{"formula": "monoclinic Pb5Se7Sn3Te", "sg": "Pm, No. 6", "xc": "PBE0@PBE", "calculated band gap [eV]": 0.68}
{"formula": "tetragonal NbO2", "sg": "I4_1/amd, No. 141", "case": "(001) in-plane biaxial strain of -1%", "xc": "r2SCAN", "lattice parameter a [Å]": 3.974, "c lattice constant [Å]": 8.832, "calculated density [g/cm³]": 5.949, "mean nearest-neighbor separation [Å]": 1.987, "shortest O nearest-neighbour distance [Å]": 1.987, "longest O bond length in the first coordination shell [Å]": 2.160, "observed": "unstrained NbO2 (I41/a): density 5.9 g/cm³ (single crystal, 293 K)"}
{"formula": "rhombohedral AlAsInSb", "sg": "R3m, No. 160", "case": "-1% strain applied along the [0001] axis", "xc": "PBE", "remark": "without LO-TO splitting", "maximum zone-center phonon frequency (no LO-TO splitting) [cm^-1]": 333}
{"formula": "orthorhombic Ca2Cu", "sg": "Pnma, No. 62", "case": "+3.6% strain applied along the [100] axis", "xc": "PBE", "density of states within about 0.4 eV of the Fermi energy [states/eV per atom]": 0.791}